First-principles data

wurtzite zinc monoxide (P6₃mc), Cu-N pair (Cu_Zn–N_O), charge 0, spin 1, about C1 symmetry, nucleus: Zn with 3 O at 1.96 Å and 1 N at 2.06 Å, 3.16 Å from the atom with the most spin by r2SCAN on HSE06 geometries => ⁶⁷Zn quadrupolar coupling constant CQ 12.3 MHz, Voronoi spin population of the atom 0.052 electrons